DFT results

- β-silicon nitride, Si-on-N antisite defect neighboring Mg replacing Si, charge -1, C1 symmetry, local vibrational mode: the 5th highest of 6, mostly of atoms other than the defect's Mg, in a phonon gap: r2SCAN (remark: its lab check passed, but had no case like this; the structure may be metastable in r2SCAN) harmonic frequency ω 822 1/cm
- bare Ge(100), with buckled dimers (p(2×2)), gain peak (mostly the antisymmetric C-H stretch of CH3 bonded to N) in the infrared difference spectrum (after less before, reacting groups only, field normal to the surface, 20 cm-1 line width) of the step Hf(NEtMe)4 → Hf(NEtMe)3* + NEtMe*, 1.3 nm² cell: r²SCAN+rVV10 (remark: the product may have lower forms) harmonic frequency ω 3045 1/cm
- (101)-oriented alpha-cristobalite SiO₂ with 4.9 Q3 Si-OH surface sites per nm², band of the bend of CH bonded to two C and Ir (mixed with the twist of CH2 bonded to two C; the 3rd highest in wavenumber of 8 such; one mode per cell) at the reacting site after the step O-H* + Ir(EtCp)(cod) → O-Ir(cod)* + EtCpH (cod = 1,5-cyclooctadiene), slab model with a cell area of 1.6 nm²: rev-vdW-DF2 (remark: such values missed their lab check in r2SCAN+rVV10; the product may have lower forms) harmonic frequency ω 1153 1/cm
- hydroxylated monoclinic HfO2(-111), with 2.3 terminal OH and 2.3 bridging OH per nm², band of the bend of OH bonded to Hf (one mode per cell) at the reacting site before the step O-H* + AlMe3 → O-AlMe2* + CH4, 1.3 nm² cell: rev-vdW-DF2 (remark: such values missed their lab check in r2SCAN+rVV10) harmonic frequency ω 679 1/cm
- bare (0001)-oriented Ru, band of the antisymmetric deformation of CH3 bonded to C (the higher in wavenumber of 2 such; 3 modes per cell) at the reacting site after the step AlMe2(OiPr) → AlMe(OiPr)* + Me*, slab model with a cell area of 1.0 nm²: PBEsol (remark: such values missed their lab check in r2SCAN+rVV10; the product may have lower forms) intensity-weighted harmonic frequency ΣI_iω_i/ΣI_i 1397 1/cm
- H-terminated Si(110) (apart from the reaction site), band of the Si-H stretch of SiH bonded to Ge and two Si (one mode per cell) beside the reacting site before the step GeH4(g) → GeH3* + H* (at two bonded surface atoms (bare Ge and bare Ge)), slab model with a cell area of 1.3 nm²: PBEsol harmonic frequency ω 2061 1/cm
- bare (111)-oriented Ir, band of the antisymmetric deformation of CH3 bonded to O (2 modes per cell) at the reacting site before the step OMe* + H* → MeOH (earlier: MeOH dissociates at a bond to H), slab model with a cell area of 1.0 nm²: r²SCAN+rVV10 (remark: such values missed their lab check in r2SCAN+rVV10) intensity-weighted harmonic frequency ΣI_iω_i/ΣI_i 1407 1/cm, ν̃_harm with H replaced by ²H 1018 1/cm
- a-InGaZnO₄ surface at a coverage of 6.9 OH/nm², band of the O-H stretch of OH bonded to two Zn (one mode per cell) at the reacting site after the step O-H* + O-AlMe2* → (O)2AlMe* + CH4 (earlier: AlMe3 monomer binds at O-H and loses Me as CH4), slab model with a cell area of 1.2 nm²: rev-vdW-DF2 (remark: such values missed their lab check in r2SCAN+rVV10; one small patch, and a learned potential made the glass; the product may have lower forms) harmonic frequency ω 3448 1/cm
- GaN(101̄0) fully covered with Ga–NH₂ and N–H groups (one adsorbate per top-layer Ga or N), band of the N-H stretch of hydrogen-bonded NH bonded to Ga and Hf (one mode per cell) at the reacting site after the step N-H* + HfCl4 → N-HfCl3* + HCl, slab model with a cell area of 1.0 nm²: rev-vdW-DF2 (remark: the product may have lower forms) harmonic frequency ω 3116 1/cm
- In₀.₅Ga₀.₅P(001)-(2×2) surface covered by H, band of the antisymmetric C-H stretch of CH3 bonded to Zn (2 modes per cell) at the reacting site after the step Zn(CH3)2(g) + H* → ZnCH3* + CH4(g) (at a surface P atom; with one H on each dimer), slab model with a cell area of 1.3 nm²: PBEsol (remark: the product may have lower forms) intensity-weighted harmonic frequency ΣI_iω_i/ΣI_i 3056 1/cm
- bixbyite indium oxide, N replacing O neighboring Mg replacing In, charge +1, C1 symmetry, local vibrational mode: the highest of 2, mainly a stretch of O-N: r2SCAN (remark: its lab check passed, but had no case like this) harmonic frequency ω 1009 1/cm, harmonic vibrational frequency with the defect's ¹⁴N replaced by ¹⁵N 990 1/cm, harmonic LVM frequency with one ¹⁶O located 1.38 Å from the defect N replaced by ¹⁸O 984 1/cm
- bare W(110), band of the bend of CH bonded to two C and three W (mixed with the bend of CH bonded to two C and W; the highest in wavenumber of 3 such; one mode per cell) at the reacting site after the step RuCp2 → Ru(C5H5)* + C5H5*, 1.1 nm² cell: r²SCAN+rVV10 (remark: such values missed their lab check in r2SCAN+rVV10; the product may have lower forms) harmonic frequency ω 1193 1/cm, ν̃_harm with H replaced by ²H 940 1/cm
- bare (110)-oriented Mo, band of the symmetric stretch of H bonded to B and Mo (mixed with the antisymmetric Mo-B stretch of B bonded to four Mo; antisymmetric stretch of H bonded to B and Mo; the 3rd highest in wavenumber of 3 such; one mode per cell) at the reacting site after the step BH3 → BH2* + H*, slab model with a cell area of 1.1 nm²: PBEsol (remark: such values missed their lab check in r2SCAN+rVV10; the product may have lower forms) harmonic frequency ω 708 1/cm
- hydroxylated α-Al2O3(0001), with 15.3 bridging OH per nm², band of the symmetric Si-C stretch of CH3 bonded to Si (one mode per cell) at the reacting site after the step O-H* + SiMe3Cl → O-SiMe3* + HCl, 1.4 nm² cell: PBEsol (remark: such values missed their lab check in r2SCAN+rVV10; the product may have lower forms; less sure, as it couples to atoms that were held) harmonic frequency ω 628 1/cm
- 4H-silicon carbide, native C interstitial neighboring a native C interstitial, 4H polytype, charge +1, Cs symmetry, local vibrational mode: the highest of 4, shared by the defect's C and C: RPBE at r²SCAN's lattice harmonic frequency ω 1650 1/cm
- 2H-tungsten disulfide, H interstitial defect neighboring a W vacancy, 2H polytype, at the measured lattice, charge 0, Cs symmetry, local vibrational mode: the highest of 3, mainly a stretch of S-H: HSE06 harmonic frequency ω 2612 1/cm
- zircon-type hafnium silicate, Hf vacancy neighboring P replacing Si, charge -3, C2v symmetry, local vibrational mode: the 2nd highest of 2: r2SCAN (remark: its lab check passed, but had no case like this; may lie within the host's longitudinal optical band) harmonic frequency ω 1154 1/cm
- ZB indium phosphide, Cd replacing In neighboring C replacing P, charge -1, C3v symmetry, local vibrational mode: the 2nd highest of 2: r2SCAN (remark: a nearby empty level may soften the modes too much; may depend on the cell's size and k-points; may lie within the host's longitudinal optical band) harmonic frequency ω 348 1/cm
- sphalerite zinc selenide, Se vacancy neighboring N replacing Se, charge +1, Cs symmetry, local vibrational mode: the 3rd highest of 4, mainly a stretch of Zn-N: PBEsol at r²SCAN's lattice (remark: the structure may be metastable in r2SCAN) harmonic mode frequency ω (64-site supercell, Brillouin zone sampled at one point) 487 1/cm
- sphalerite-type cadmium telluride, P replacing Te neighboring As replacing Te, charge +1, Cs symmetry, local vibrational mode: the 3rd highest of 4: RPBE at r²SCAN's lattice harmonic mode frequency ω (64-site supercell, Brillouin zone sampled at one point) 250 1/cm
- AlN(101̄0) fully covered with Al–OH and N–H groups (one adsorbate per top-layer Al or N), gain peak (mostly the antisymmetric C-H stretch of CH3 bonded to Si) in the infrared difference spectrum (after less before, reacting groups only, field normal to the surface, 20 cm-1 line width) of the step O-H* + SiMe3(NMe2) → O-SiMe3* + HNMe2, slab model with a cell area of 0.9 nm²: r²SCAN+rVV10 (remark: the product may have lower forms) harmonic frequency ω 3083 1/cm
- fluorite calcium fluoride, H interstitial defect neighboring a native F interstitial, charge 0, C3v symmetry, local vibrational mode: the 4th highest of 4, mostly of atoms other than the defect's H and F: r2SCAN (remark: may lie within the host's longitudinal optical band) harmonic frequency ω 446 1/cm
- bare (111)-oriented Cu, band of the symmetric N-C stretch of CH3 bonded to N (one mode per cell) at the reacting site after the step SiMe3(NMe2) → SiMe3* + NMe2*, slab model with a cell area of 0.9 nm²: PBEsol (remark: such values missed their lab check in r2SCAN+rVV10; the product may have lower forms) harmonic frequency ω 924 1/cm